Computed values

Rh2Ga3 (P-3m1, no. 164) was studied in r²SCAN, where its average Bader volume per Rh atom equals 18.0 Å^3 and its average Bader volume per Ga atom equals 13.7 Å^3.

Within r²SCAN+U+rVV10, Na2MnCl6 (R-3) is found to have a conduction-band effective mass of 2.00 m_e.

Within r²SCAN, Mg6ZnBi (Amm2, no. 38) is found to have a shortest Mg–Mg distance of 3.04 angstrom, a nearest-neighbour Mg–Zn distance of 3.07 angstrom and a nearest-neighbour Mg–Bi distance of 3.14 angstrom.

Within r²SCAN+rVV10, BaAg2U2S7 (I4/mmm, no. 139) is found to have a silver electric field gradient (Vzz) of 4.45 ×10²¹ V/m², an asymmetry parameter η of the Ag EFG tensor of 0.00, a barium electric field gradient (Vzz) of -1.59 ×10²¹ V/m², an asymmetry parameter η of the Ba EFG tensor of 0.00, a Ba quadrupolar coupling magnitude of 9.09 MHz and a highest pure quadrupole resonance frequency of barium of 4.54 MHz.